{"compound": "ZrN", "space_group": "Fm3̄m", "system": "under uniaxial strain perpendicular to (110), in-plane lattice parameters fixed", "method": "GGA-PBEsol", "remark": "not checked against measurements; in r2SCAN an instability sets in before the peak", "theoretical strength σth without Poisson contraction (uniaxial strain, first Cauchy stress peak) [GPa]": 50.7, "ε_eng at peak tensile stress [%]": 27}